Computed values

PBE gives a sheet of TlBr (thallium bromide) a calculated lowest direct bandgap of 3.012 eV.
GW (G0W0@PBE) predicts that orthorhombic ordered Sn0.5Si0.5O2 (P2_12_12) has a calculated lowest direct bandgap of 4.476 eV.
PBEsol predicts that trigonal In3Ga2AlN6 (indium gallium aluminum nitride) (P3m1) (+3% shear strain between [11-20] and [1-100]) has a calculated lowest direct bandgap of 0.357 eV.
PBEsol gives rhombohedral YSc3InN5 (yttrium scandium indium nitride) (R3m) (+3.6% biaxial strain in the (0001) plane) a calculated lowest direct bandgap of 1.399 eV.
LDA gives tetragonal ZrSiO4 (P-42_1m) (at 2.5 GPa) a calculated lowest direct bandgap of 2.565 eV.
HSEsol predicts that Sn2GeSiO8 (C2/m) has a calculated lowest direct bandgap of 3.295 eV.
HSE06 predicts that monoclinic Ca4GeN4 (P2_1/c) (-1.5% biaxial strain in the (010) plane) has a calculated lowest direct bandgap of 2.501 eV.
LDA gives Sr2HfSnO6 (I4/m) (on the lattice of Sr2SnRuO6) a calculated lowest direct bandgap of 4.965 eV.
HSE06 predicts that monoclinic ordered SnS1.5Se0.5 (Pm) (+1% biaxial strain in the (100) plane) has a calculated lowest direct bandgap of 1.887 eV.
B3LYP predicts that tetragonal ordered Sn0.0625Si0.4375Ge0.5 (P-4m2) (+4.5% shear strain between [001] and [100]) has a calculated lowest direct bandgap of 1.358 eV.
B3PW91 gives zinc-blende AlAs (at 3 GPa) a calculated lowest direct bandgap of 3.634 eV. In the lab, AlAs (zincblende, F-43m) at ambient pressure shows a smallest direct gap of 3.02 eV (300 K).
PBEsol gives In2AlGaN4 (P3m1) a calculated lowest direct bandgap of 0.608 eV.